With r2SCAN meta-GGA, we obtain for CeO2 (Fm-3m) (fluorite-type structure, in tension along [100], other stresses relaxed) (remark: run without spin, though a magnetic state lies lower at the highest stress; past the first instability in r2SCAN) a distance between the O-O neighbours that the load stretches most (at 52.5% tensile strain) of 4.148 Å, a distance between the O-O neighbours that the load stretches most (at 55% tensile strain) of 4.216 Å and a distance between the O-O neighbours that the load stretches most (at 57.5% tensile strain) of 4.284 Å. Calculations on the reaction N2H4* → 2 NH2* on Mo(321) precovered with 10.8 F per nm² (1.11 nm² cell) with harmonic transition-state theory on r2SCAN+rVV10//rev-vdW-DF2 (remark: the same calculation in rev-vdW-DF2 missed its lab check on clean surfaces' barriers) yield a log10 of the backward rate constant in s⁻¹ (300 °C, per site at unit coverages) of -13.2. Calculations on an O atom (bonded to 1 In, 1 Ga and 2 Zn; to 1 In, 1 Ga and 1 Zn without the defect; 2.73 Å from the defect) at interstitial H (charge -1; as H on metal; nearest metals Ga at 1.6 Å, Zn at 1.9 Å, Zn at 3.1 Å, In at 3.2 Å and In at 3.3 Å) in amorphous indium gallium zinc oxide with an atomic ratio of In:Ga:Zn = 2:1:3 with r2SCAN meta-GGA (remark: not checked against measurements; a learned potential made the glass; usually not the lowest form at this charge; includes a lasting rearrangement of the glass; without the cell's charged background, about 0.2 eV higher per unit of positive charge; with the core hole its sign may differ) yield an initial-state O 1s binding-energy shift (relative to its element's mean in the defect-free film) of 0.25 eV and an initial-state O 1s binding-energy shift (relative to the same atom without the defect) of 0.62 eV. With r2SCAN on HSE06 geometries, we obtain for the Li_i–C_O complex in alpha-quartz silica (charge 0, spin 1/2, about C1 symmetry, nucleus: C with 3 Si at 1.83 to 1.86 Å, part of the defect and with the most spin) (remark: in a test radical the isotropic part was over 25% off the all-electron value) an isotropic ¹³C hyperfine coupling a of 117 MHz and an axial ¹³C hyperfine coupling b (A∥ = a + 2b) of 70.0 MHz. Calculations on randomly placed S atoms on Cu sites in Cu (Fm-3m) (12.0 per 100 lattice sites) with LDA on PBEsol geometries yield a density of states at the Fermi level of 0.27 states/(eV atom). Calculations on the gas-phase dissociative ionization e⁻ + SeCl(OtBu) → SeCl + OtBu⁺ (rearranged) + 2 e⁻ with ωB97M-V//ωB97X-D3(BJ) (remark: not checked against measurements) yield a thermochemical threshold energy at 0 K of 8.19 eV. Calculations on an O atom (neighbours Zn at 2.00 Å (which has 5 O), In at 2.09 Å (6 O), In at 2.12 Å (6 O); 2.66 Å from the defect) at an O vacancy (charge +2; the missing O was bonded to 4 In; nearest metals In at 2.0 Å, In at 2.5 Å, In at 2.9 Å, In at 3.0 Å and Zn at 3.2 Å) in amorphous In-Zn-O with In:Zn = 5:1 with LAK ΔSCF on r2SCAN geometries (remark: not checked against measurements; a learned potential made the glass; includes a lasting rearrangement of the glass; without the cell's charged background, about 0.2 eV higher per unit of positive charge) yield a core-level O 1s binding-energy shift (relative to its element's mean in the defect-free film) of -0.76 eV. With HISS, we obtain for Sc on Zr's site in monoclinic ZrO2 (P21/c) (net spin 1 μB at charge 0 and 0 μB at charge -1) (remark: the same atoms are lower as another defect; the host also self-traps holes; such values missed their lab check) a vertical photoionization energy (hole release from charge 0) of 2.64 eV.